Li₃NiCoMnO₆ [#5]
functional: HSE06
highest phonon at Γ with LO-TO splitting: 715 cm⁻¹